Computed values

* AlN, substitutional lithium on the aluminum site, charge 0, spin 1, about Cs symmetry, nucleus: Al with 4 N at 1.87 to 1.89 Å, 1.89 Å from the atom with the most spin, mean of 2 alike: HSE06 (remark: the isotropic part lacks core polarization) isotropic ²⁷Al hyperfine coupling a -13.9 MHz, axial ²⁷Al hyperfine coupling b (A∥ = a + 2b) 0.61 MHz